First-principles data

Ru(0001) (clean surface), surface Ru atom (bonded to H and 9 Ru; level with the adsorbate-free surface's top heavy atom) beside intact adsorbed Pt(MeCp)Me3, adsorbate coverage of 0.99 per nm²; r2SCAN+rVV10 (remark: partly dissociated, with a bond stretched by over 18%; at best metastable, as a reacted form is lower); interatomic distance between bonded Ru and H atoms: 2.00 angstrom; shortest Ru–Ru bond: 2.58 angstrom; maximum bond distance r_max(Ru–Ru): 2.74 angstrom